Simulation summary

orthorhombic Au₂InBi (Pmmn) | r2SCAN meta-GGA | bare intraband plasma frequency ħω_p: 5.79 eV | lowest principal unscreened plasma frequency: 5.48 eV | first (lowest) plasmon energy: 10.47 eV | −ε_1/ε_2 at 633 nm: 1.1 | solar absorptance α_s (opaque): 24 % | luminous transmittance of a 10 nm thick film: 22 %
tetragonal CuAuGa (I4mm) | r2SCAN meta-GGA | volume-normalized absorption cross section of a small nanosphere in water (400–700 nm): 19 μm²/μm³ | volume-normalized absorption cross section of a small nanosphere in water (700–1350 nm): 2.3 μm²/μm³